Within r2SCAN+rVV10, amorphous Te89Ge11 (remark: a learned potential made the glass) is found to have a density of 5.617 g/cm³, a Young's modulus of 19.0 GPa, a mean coordination of 2.41 and a formation energy of 0.106 eV/atom.